{"formula": "WNa2O4", "sg": "No. 2", "xc": "DFT-r2SCAN", "average surface energy γ_avg of the Wulff particle [J m-2]": 0.33, "surface area fraction of the dominant form on the equilibrium crystal shape [%]": 34, "particle flatness (Wulff model)": 1.39, "elongation of the Wulff polyhedron": 1.04, "particle sphericity from the Wulff construction": 0.88, "energy of formation of a 5 nm nanocrystal [eV per atom]": -2.264}
{"formula": "Ga4Re24Zr", "sg": "No. 217", "case": "face: (1 0 0)", "xc": "DFT-r2SCAN", "average surface energy γ_avg of the Wulff particle [J m-2]": 2.68, "surface area fraction of the dominant form on the equilibrium crystal shape [%]": 56, "particle flatness (Wulff model)": 1, "elongation of the Wulff polyhedron": 1, "particle sphericity from the Wulff construction": 0.94, "energy of formation of a 5 nm nanocrystal [eV per atom]": 0.285}
{"formula": "Ca2NdAg2", "sg": "P4/mbm", "case": "face: (0 0 1)", "xc": "DFT-r2SCAN", "average surface energy γ_avg of the Wulff particle [J m-2]": 0.78, "surface area fraction of the dominant form on the equilibrium crystal shape [%]": 35, "particle flatness (Wulff model)": 1, "elongation of the Wulff polyhedron": 1, "particle sphericity from the Wulff construction": 0.96, "energy of formation of a 5 nm nanocrystal [eV per atom]": -0.054}
{"formula": "TaLa2N2S2", "sg": "No. 139", "case": "face: (0 0 1)", "xc": "DFT-r2SCAN", "average surface energy γ_avg of the Wulff particle [J m-2]": 0.72, "surface area fraction of the dominant form on the equilibrium crystal shape [%]": 57, "particle flatness (Wulff model)": 2.71, "elongation of the Wulff polyhedron": 1, "particle sphericity from the Wulff construction": 0.77, "energy of formation of a 5 nm nanocrystal [eV per atom]": -1.877}
{"formula": "CoBO3", "sg": "No. 167", "xc": "r²SCAN+U", "average surface energy γ_avg of the Wulff particle [J m-2]": 1.39, "surface area fraction of the dominant form on the equilibrium crystal shape [%]": 87, "particle flatness (Wulff model)": 1.49, "elongation of the Wulff polyhedron": 1, "particle sphericity from the Wulff construction": 0.83, "energy of formation of a 5 nm nanocrystal [eV per atom]": -1.785}
{"formula": "VNi4Cu2Pb", "sg": "I-4m2", "xc": "DFT-r2SCAN", "average surface energy γ_avg of the Wulff particle [J m-2]": 0.62, "surface area fraction of the dominant form on the equilibrium crystal shape [%]": 77, "particle flatness (Wulff model)": 6.37, "elongation of the Wulff polyhedron": 1, "particle sphericity from the Wulff construction": 0.56, "energy of formation of a 5 nm nanocrystal [eV per atom]": 0.060}
{"formula": "ordered K0.5Li1.5Si2O5", "sg": "No. 12", "xc": "r²SCAN+rVV10", "average surface energy γ_avg of the Wulff particle [J m-2]": 0.73, "surface area fraction of the dominant form on the equilibrium crystal shape [%]": 58, "particle flatness (Wulff model)": 2.91, "elongation of the Wulff polyhedron": 1.09, "particle sphericity from the Wulff construction": 0.74, "energy of formation of a 5 nm nanocrystal [eV per atom]": -2.746}
{"formula": "ZnPrAsO", "sg": "No. 129", "xc": "DFT-r2SCAN", "average surface energy γ_avg of the Wulff particle [J m-2]": 0.72, "particle flatness (Wulff model)": 1.26, "elongation of the Wulff polyhedron": 1, "particle sphericity from the Wulff construction": 0.83, "energy of formation of a 5 nm nanocrystal [eV per atom]": -1.853}
{"formula": "TaLi11RbSb3S16", "sg": "No. 2", "xc": "r²SCAN+rVV10", "average surface energy γ_avg of the Wulff particle [J m-2]": 0.29, "surface area fraction of the dominant form on the equilibrium crystal shape [%]": 52, "particle flatness (Wulff model)": 2.26, "elongation of the Wulff polyhedron": 1.11, "particle sphericity from the Wulff construction": 0.78, "energy of formation of a 5 nm nanocrystal [eV per atom]": -1.004}
{"formula": "Nb4O9", "sg": "P4/m", "xc": "DFT-r2SCAN", "average surface energy γ_avg of the Wulff particle [J m-2]": 0.46, "surface area fraction of the dominant form on the equilibrium crystal shape [%]": 52, "particle flatness (Wulff model)": 1, "elongation of the Wulff polyhedron": 2.58, "particle sphericity from the Wulff construction": 0.83, "energy of formation of a 5 nm nanocrystal [eV per atom]": -2.642}
{"formula": "InCsS2", "sg": "No. 5", "xc": "r²SCAN+rVV10", "average surface energy γ_avg of the Wulff particle [J m-2]": 0.32, "surface area fraction of the dominant form on the equilibrium crystal shape [%]": 54, "particle flatness (Wulff model)": 2.59}
{"formula": "PbO2", "sg": "No. 62", "xc": "DFT-r2SCAN", "average surface energy γ_avg of the Wulff particle [J m-2]": 0.74, "surface area fraction of the dominant form on the equilibrium crystal shape [%]": 36, "particle flatness (Wulff model)": 1.22, "elongation of the Wulff polyhedron": 1.25, "particle sphericity from the Wulff construction": 0.92, "energy of formation of a 5 nm nanocrystal [eV per atom]": -0.811}
{"formula": "Hf3Ti4TlPbB12", "sg": "P3m1", "xc": "DFT-r2SCAN", "average surface energy γ_avg of the Wulff particle [J m-2]": 0.77, "surface area fraction of the dominant form on the equilibrium crystal shape [%]": 81, "elongation of the Wulff polyhedron": 1}
{"formula": "Re2Cu3O9", "sg": "No. 11", "xc": "DFT-r2SCAN", "average surface energy γ_avg of the Wulff particle [J m-2]": 0.23, "surface area fraction of the dominant form on the equilibrium crystal shape [%]": 39, "particle flatness (Wulff model)": 1.34, "elongation of the Wulff polyhedron": 1.08, "energy of formation of a 5 nm nanocrystal [eV per atom]": -1.277}
{"formula": "ZrCl4", "sg": "No. 14", "xc": "r²SCAN+rVV10", "average surface energy γ_avg of the Wulff particle [J m-2]": 0.16, "surface area fraction of the dominant form on the equilibrium crystal shape [%]": 35, "particle flatness (Wulff model)": 1.49, "elongation of the Wulff polyhedron": 1.49, "particle sphericity from the Wulff construction": 0.86, "energy of formation of a 5 nm nanocrystal [eV per atom]": -2.107}
{"formula": "Na4B3C21", "sg": "No. 38", "xc": "DFT-r2SCAN", "average surface energy γ_avg of the Wulff particle [J m-2]": 0.66, "surface area fraction of the dominant form on the equilibrium crystal shape [%]": 78, "particle flatness (Wulff model)": 9.1, "elongation of the Wulff polyhedron": 1.06, "particle sphericity from the Wulff construction": 0.46}